Simulation summary

When the reaction Hf(NMe2)4 → Hf(NMe2)3* + NMe2* (Hf(NMe2)4 = tetrakis(dimethylamido)hafnium) at a full inhibitor layer of (dimethylamino)dimethyl(octyl)silane (bound by SiMe2(nOct)(NMe2) → SiC11H26N* + CH3*; 1.3 per nm²) on bare W(110) surface (1.48 nm² cell, gas at 10 Pa) is calculated with transition-state theory on optB88-vdW//r²SCAN+rVV10 (remark: not checked against measurements; an unconfirmed saddle; its electronic state is in doubt; the inhibitors move aside, over an unknown barrier; with estimated vibrations), the log10 of the rate constant of the reaction from the adsorbed state in s⁻¹ (250 °C) is -11.2.
We ran r²SCAN+rVV10 on the reaction C12H28NSi* + H2 → SiMe2(nOct)(NMe2) + H* at a full inhibitor layer of (dimethylamino)dimethyl(octyl)silane (bound by SiMe2(nOct)(NMe2) → SiC12H28N* + ½ H2; 1.1 per nm²) on clean TiN (100) facet (1.78 nm² cell) (remark: crowded by its periodic images; the reference surface relaxed to a lower form) and found that its H-C distance at the transition state (a bond that the reaction forms) is 1.59 Å, its H-H distance at the transition state (a bond that the reaction breaks) is 0.95 Å, its C-Ti distance at the transition state (a bond that the reaction breaks) is 2.51 Å, its N-Ti distance at the transition state (a bond that the reaction breaks) is 2.45 Å, its lower bound on the transition state's imaginary frequency is 967 cm-1 and its zero-point correction to the transition-state energy (relative to the separated reactants) is 0.12 eV.
We ran r²SCAN+rVV10 on the reaction C4H9S* → C4H8 + S* + H* at a full inhibitor layer of butanethiol (bound by BuSH + F* → C4H9S* + HF; 4.2 per nm²) on HfO2 (amorphous, 6.7 surface F per nm²) (1.19 nm² cell) (remark: one patch of a glass that a learned potential made; the slab has a lower form) and found that its H-O distance at the transition state (a bond that the reaction forms) is 1.19 Å, its S-C distance at the transition state (a bond that the reaction breaks) is 2.44 Å, its C-H distance at the transition state (a bond that the reaction breaks) is 1.46 Å, its lower bound on the transition state's imaginary frequency is 1167 cm-1 and its zero-point correction to the activation barrier is -0.19 eV.
When the reaction O-H* + HfCl4 → O-HfCl3* + HCl at a full inhibitor layer of (dimethylamino)dimethyl(octyl)silane (bound by SiMe2(nOct)(NMe2) + H* → SiC10H23* + C2H7N; 2.8 per nm²), less one molecule per cell, on amorphous SiO2 surface with an OH density of 4.1 nm⁻² (1.45 nm² cell) is calculated with rev-vdW-DF2//r²SCAN+rVV10 (remark: not checked against measurements; one patch of a glass that a learned potential made; the reference layer relaxed to a lower form; the slab has a lower form), the reaction energy (from the separated reactants to the adsorbed products) is -0.03 eV.
When the reaction HfCl4 → HfCl3* + Cl* at a full inhibitor layer of pivalic acid (bound by tBuCOOH → C5H9O2* + ½ H2; 3.8 per nm²), less one molecule per cell, on bare Ru(0001) surface (1.57 nm² cell, gas at 10 Pa) is calculated with transition-state theory on optB88-vdW//r²SCAN+rVV10 (remark: not checked against measurements; from a constrained structure, not a true saddle; the inhibitors move aside, over an unknown barrier; the rate leaves out the wait in a deeper state, so may be far too fast; the top may be a constrained point on the way into the layer; with estimated vibrations), the log10 of the net rate per site in s⁻¹, ignoring competing reactions (350 °C) is -1.3.
We ran rev-vdW-DF2//r²SCAN+rVV10 on the reaction [C2H3O2]* + HfCp2Me2 → Me* + [C2H3O2]Hf(C5H5)2Me* (HfCp2Me2 = bis(cyclopentadienyl)dimethylhafnium) at a full inhibitor layer of acetic acid (bound by AcOH → C2H3O2* + ½ H2; 6.7 per nm²) on bare Cu(111) surface (1.48 nm² cell) (remark: not checked against measurements) and found that its transition-state energy (relative to the separated reactants) is 1.61 eV and its activation barrier (from the adsorbed state) is 2.00 eV.